Computed values

* diamond(111), with one H on each top C atom, after adsorbing 2.3 O per nm², removal of one surface atom as C(g), 0.88 nm² cell: r2SCAN+rVV10 (remark: not checked against measurements; an upper bound) ΔE_rem (minimum over sites found, any ligands supplied by the surface) 12.22 eV
* initially bare rutile GeO2(110), after adsorbing 8.4 HBr per nm², removal of one surface atom as H2O(g), 1.07 nm² cell: HSE06//r2SCAN+rVV10 (remark: not checked against measurements; a rebuilt layer, which a real surface needn't reach; an upper bound; sensitive to the slab's thickness) ΔE_rem (minimum over sites found, any ligands supplied by the surface) 0.71 eV
* bare buckled-dimer Ge(100), p(2×2) cell, following bromine adsorption to 4.7 × 10¹⁴ cm⁻², removal of one surface atom as GeBr(g), 1.28 nm² cell: HSE06//r2SCAN+rVV10 (remark: not checked against measurements; an upper bound) ΔE_rem (minimum over sites found, any ligands supplied by the surface) 4.52 eV
* 4H-SiC(0001), with one H on each top Si atom, after replacing 12.2 H per nm² by Cl, removal of one surface atom as SiCl4(g), 0.98 nm² cell: r2SCAN+rVV10 (remark: not checked against measurements; a rebuilt layer, which a real surface needn't reach; an upper bound; on the hexagonally stacked one of this polytype's two terraces) ΔE_rem (minimum over sites found, any ligands supplied by the surface) 6.48 eV
* (-111) surface of hydroxylated monoclinic ZrO2, 4.5 bridging OH groups per nm², following adsorption of 0.8 HCl per nm², removal of one surface atom as H2O(g), 1.33 nm² cell: RPBE//r2SCAN+rVV10 (remark: not checked against measurements; a rebuilt layer, which a real surface needn't reach; an upper bound) ΔE_rem (minimum over sites found, any ligands supplied by the surface) 0.70 eV
* clean GaAs(110) surface after uptake of 17.7 O atoms/nm², removal of one surface atom as Ga(g), 1.35 nm² cell: r2SCAN+rVV10 (remark: not checked against measurements; a rebuilt layer, which a real surface needn't reach; an upper bound) ΔE_rem (minimum over sites found, any ligands supplied by the surface) 6.13 eV
* HCl-covered Si(111):H (one H atop each top-layer Si atom, 1.7 adsorbed HCl per nm²), removal of one surface atom as SiCl2(g), 1.15 nm² cell: RPBE//r2SCAN+rVV10 (remark: not checked against measurements; a rebuilt layer, which a real surface needn't reach; an upper bound) ΔE_rem (minimum over sites found, any ligands supplied by the surface) 1.09 eV
* hydroxylated α-Al2O3(1-102), with 4.1 terminal OH and 4.1 bridging OH per nm², after replacing 8.2 OH per nm² by Cl, removal of one surface atom as AlCl3(g), 1.22 nm² cell: RPBE//r2SCAN+rVV10 (remark: not checked against measurements; a rebuilt layer, which a real surface needn't reach; an upper bound; the starting surface has a lower form) ΔE_rem (minimum over sites found, any ligands supplied by the surface) 1.52 eV
* tetragonal SrTiO3(001) (SrO termination), clean at the outset, carrying 7.4 adsorbed HCl per nm², removal of one surface atom as SrCl2(g), 1.21 nm² cell: rev-vdW-DF2//r2SCAN+rVV10 (remark: not checked against measurements; a rebuilt layer, which a real surface needn't reach; an upper bound) ΔE_rem (minimum over sites found, any ligands supplied by the surface) 3.52 eV